First-principles data

Ta/Cu(100) (single adatom)
functional: transition-state theory on r2SCAN+rVV10
remark: this method missed its lab check on barriers; functionals disagree on its spin
single-path hopping rate in the most favourable direction at 25 °C: 0.81 s⁻¹
single-path hopping rate in the most favourable direction at 100 °C: 260 s⁻¹
single-path hopping rate in the most favourable direction at 250 °C: 190000 s⁻¹
single-path hopping rate in the most favourable direction at 400 °C: 7.2e+06 s⁻¹